Calculated properties

| compound | case | functional | remark | result |
|---|---|---|---|---|
| Co_2 on the (101) face of α-cristobalite SiO2, single silanol number 4.9 OH/nm² | unreacted with the surface | r²SCAN+rVV10 | this method missed its lab check; may include a change of the surface itself | heaped or upright minus flat-lying energy difference -0.13 eV |
| O vacancy near the interface of the (001) face of monoclinic ZrO2 on amorphous SiO2 | 6.2 Å into the amorphous SiO2 from interface 2, at a site bonded to 2 Si | TASK | one site in one model; includes a wider rearrangement of the stack; not converged with the cell's size; the same calculation in HSE06 missed its lab check | Fermi level above the monoclinic ZrO2 VBM at which charge states +2 and 0 have equal formation energy 2.49 eV |
| reaction Rh(C2H4)2(acac)* → Rh(C2H4)(acac)* + C2H4* on Rh(111) precovered with 11.4 Al per nm² | 1.57 nm² cell, acac: acetylacetonate | optB88-vdW//rev-vdW-DF2 | the same calculation in rev-vdW-DF2 missed its lab check on clean surfaces' barriers; the surface itself rearranges; it may split as it lands; the layer has a lower arrangement that the search missed; the barrier may be far too high, as the path may not begin at the reactant's lowest pose; the search may have missed a lower arrangement of the layer | barrier height from the adsorbed reactant to the transition state 1.15 eV |
| wet-etch step in which HF in water breaks the Al-N bond of the AlN cluster model AlCl2(H2O)-NH2 | 3 further explicit waters, etchant at 1 mol/L, a path on which the metal first binds the new group | PBE0-D3(BJ)/SMD//B3LYP-D4 | this method missed its lab check; the change with temperature is unreliable; the metal has fewer neighbors than in many solids, so may react far more easily than its film; the metal may hold too few waters; ωB97M-V's barriers on metals are below measured ones | log10 of the reaction rate per bond in 1/s from the Eyring equation at 80 °C with 1 M etchant 4.8 |